Simulation summary

Calculations on UTe2Br [C2/m] with r2SCAN+rVV10 yield a density of states at the Fermi energy of 0.34 per eV per atom.